Computed values

Q: What does r²SCAN give for the Hf₄NiAl(101) surface (P4/mcc) (8.1 Å slab)?
A: The work function is 3.75 eV.

Task: estimate the optB86b-vdW result for TaNbIn (I4mm).
Answer: density of states within about 0.2 eV of the Fermi level 0.752 states/eV per atom and mean Fermi velocity 3.653 10⁵ m/s

Task: estimate the PET-MAD-S 1.6 (machine-learned potential) result for a neutral vanadium-on-Sb antisite defect in Ti₆VSb₂ (P-62m) (27-atom supercell, elemental reference states).
Answer: formation energy 2.89 eV

Q: What does HSE06+BSE give for a 2D form of TeAsCl (P6₃mc) (1L)?
A: The binding energy of the lowest direct exciton is 0.514 eV and the energy of the lowest bright exciton is 2.240 eV.